Simulation summary

HSE06 run on CrAsO₄ (space group Imma) finished: magnitude of the largest Cr magnetic moment within atomic spheres = 2.46 μB
HSE06 run on Ba₂YMn₃O₈ (space group P4/mmm) finished: magnitude of the largest Mn magnetic moment within atomic spheres = 3.62 μB